diamond cubic silicon (Fd-3m), arsenic in an interstitial position, charge +1
functional: HSE06
remark: from a small supercell, whose images affect the defect strongly
distance from As to Si (the nearest Si): 2.36 Å
stretching force constant between As and Si (the nearest Si): 7.8 eV/Å²
distance from As to Si (the 2nd nearest Si): 2.41 Å
stretching force constant between As and Si (the 2nd nearest Si): 5.7 eV/Å²
distance from As to Si (the 3rd to 4th nearest Si): 2.48 Å
stretching force constant between As and Si (the 3rd to 4th nearest Si): 4.6 eV/Å²